Calculated properties

[r²SCAN] Mn₃Ni₄Zn (R3̄m): 3d-projected local density of states at the Fermi level per eV per manganese atom = 0.14, 3d-projected local density of states at the Fermi level per eV per nickel atom = 0.38, 3d-projected local density of states at the Fermi level per eV per zinc atom = 0.005
[r²SCAN] Cr₃CoAs₄ (P2/m): 3d-projected local density of states at the Fermi level per eV per chromium atom = 0.41, 3d-projected local density of states at the Fermi level per eV per cobalt atom = 0.69, 4s-projected local density of states at the Fermi level per eV per arsenic atom = 0.025, 4p-projected local density of states at the Fermi level per eV per arsenic atom = 0.25
[r²SCAN] MoNi₂Ir (Pnma): 4d-projected local density of states at the Fermi level per eV per molybdenum atom = 0.73, 3d-projected local density of states at the Fermi level per eV per nickel atom = 0.62, 5d-projected local density of states at the Fermi level per eV per iridium atom = 0.54
[r²SCAN] Hf₂InP (R3m): 5d-projected local density of states at the Fermi level per eV per hafnium atom = 0.65, 5s-projected local density of states at the Fermi level per eV per indium atom = 0.021, 5p-projected local density of states at the Fermi level per eV per indium atom = 0.19, 3p-projected local density of states at the Fermi level per eV per phosphorus atom = 0.032
[r²SCAN] Y₁₂Ni₆Pd (Im3̄): 4d-projected local density of states at the Fermi level per eV per yttrium atom = 1.03, 3d-projected local density of states at the Fermi level per eV per nickel atom = 0.47, 4d-projected local density of states at the Fermi level per eV per palladium atom = 0.083
[r²SCAN] CeIrSb (Pnma): 5d-projected local density of states at the Fermi level per eV per cerium atom = 0.38, 4f-projected local density of states at the Fermi level per eV per cerium atom = 1.96, 5d-projected local density of states at the Fermi level per eV per iridium atom = 0.39, 5s-projected local density of states at the Fermi level per eV per antimony atom = 0.021, 5p-projected local density of states at the Fermi level per eV per antimony atom = 0.29
[r²SCAN] Zr3Ni2PtZn3 (P-62m): 4d-projected local density of states at the Fermi level per eV per zirconium atom = 0.93, 3d-projected local density of states at the Fermi level per eV per nickel atom = 0.38, 5d-projected local density of states at the Fermi level per eV per platinum atom = 0.18, 3d-projected local density of states at the Fermi level per eV per zinc atom = 0.012
[r²SCAN] CaCdSn (P6̄2m): 3d-projected local density of states at the Fermi level per eV per calcium atom = 0.053, 4d-projected local density of states at the Fermi level per eV per cadmium atom = 0.003, 5s-projected local density of states at the Fermi level per eV per tin atom = 0.020, 5p-projected local density of states at the Fermi level per eV per tin atom = 0.10